First-principles data

At the r²SCAN level, CaNi2Si (No. 194) shows a magnetic moment of 0.00 μ_B/atom.
According to r²SCAN, NaLi2Sb (No. 225) has a magnetic moment of 0.00 μ_B/atom.
At the r2SCAN+rVV10 level, Li2SnBi (P4/mmm) shows a magnetic moment of 0.00 μ_B/atom.
According to r²SCAN, SrLaNi4P4 (Cmmm) has a magnetic moment of 0.00 μ_B/atom.
At the r²SCAN level, LaRu2B2 (No. 70) shows a magnetic moment of 0.00 μ_B/atom.
According to r2SCAN+rVV10, half-Heusler TiIrSb (No. 216) has a magnetic moment of 0.00 μ_B/atom.
At the r2SCAN+rVV10 level, GeSbAsSe4 (No. 160) shows a magnetic moment of 0.00 μ_B/atom.
According to r²SCAN, KC4N3 (No. 59) has a magnetic moment of 0.00 μ_B/atom.